DFT results

Formula, Symmetry, Functional, States at the Fermi level [per eV per atom]
La4NiIn12, "Im-3m, cubic", r²SCAN, 0.26